- α-cristobalite SiO2(101) surface with 4.9 single silanol groups/nm², reaction Sn-O-H* + InMe3 → Sn-O-InMe2* + CH4 (next cycle's ligand exchange; following O-H* + SnCl4 → O-SnCl3* + HCl and then O-SnCl3* + H2O → O-SnCl2(OH)* + HCl and then O-SnCl2(OH)* + H2O → O-SnCl(OH)2* + HCl and then O-SnCl(OH)2* + H2O → O-Sn(OH)3* + HCl; the grafted Sn is bonded to one O and one OH of the surface), 1.63 nm² cell: HSE06-D3(BJ)//r2SCAN+rVV10 (remark: r2SCAN+rVV10 missed its lab check on barriers; other bonds change too; the starting surface has a lower form) transition-state energy above the adsorbed reactants 0.64 eV, saddle-point energy relative to the reactant asymptote -0.34 eV, reverse barrier height measured from the adsorbed product state 1.51 eV, overall kinetic barrier (largest E_later − E_earlier over all pairs of states, counting desorption) 0.64 eV